Computed values

alpha-aluminum(III) oxide [R-3c], Fe_i center, charge -1, spin 1/2, about C1 symmetry, nucleus: Fe with 3 O at 1.86 to 2.08 Å and 3 Al at 2.14 to 2.26 Å, part of the defect and with the most spin by PBEsol on HSE06 geometries (remark: transition-metal guests' couplings missed their lab check; this charge is never the stable one; the orbital term is left out, and may be large) => isotropic ⁵⁷Fe hyperfine coupling a -22.8 MHz, axial ⁵⁷Fe hyperfine coupling b (A∥ = a + 2b) -17.8 MHz
hexagonal gallium mononitride, Fe_i center, charge +1, spin 3/2, about C3v symmetry, nucleus: Fe with 3 N at 2.11 Å and 6 Ga at 2.29 to 2.53 Å, part of the defect and with the most spin by HSE06 (remark: transition-metal guests' couplings missed their lab check; the orbital term is left out, and may be large) => isotropic ⁵⁷Fe hyperfine coupling a -16.2 MHz, axial ⁵⁷Fe hyperfine coupling b (A∥ = a + 2b) 1.64 MHz
4H-carborundum [P63mc], Fe_i center, 4H polytype, charge +1, spin 3/2, about C3v symmetry, nucleus: Fe with 6 C at 2.08 to 2.37 Å and 6 Si at 2.15 to 2.48 Å, part of the defect and with the most spin by HSE06 (remark: transition-metal guests' couplings missed their lab check; the orbital term is left out, and may be large) => isotropic ⁵⁷Fe hyperfine coupling a -15.7 MHz, axial ⁵⁷Fe hyperfine coupling b (A∥ = a + 2b) 3.26 MHz
alpha-quartz silicon(IV) oxide, Fe_i center, charge +1, spin 3/2, about C2 symmetry, nucleus: Fe with 4 O at 2.11 Å, part of the defect and with the most spin by r2SCAN on HSE06 geometries (remark: transition-metal guests' couplings missed their lab check; the orbital term is left out, and may be large) => isotropic ⁵⁷Fe hyperfine coupling a -31.4 MHz, axial ⁵⁷Fe hyperfine coupling b (A∥ = a + 2b) -1.38 MHz
c-elemental silicon, B_Si-Fe_i, charge +1, spin 2, about Cs symmetry, nucleus: Fe with 1 B at 2.17 Å and 9 Si at 2.44 to 2.87 Å, part of the defect and with the most spin by DD-PBE0 on HSE06 geometries (remark: transition-metal guests' couplings missed their lab check; the orbital term is left out, and may be large) => isotropic ⁵⁷Fe hyperfine coupling a -10.4 MHz, axial ⁵⁷Fe hyperfine coupling b (A∥ = a + 2b) 1.76 MHz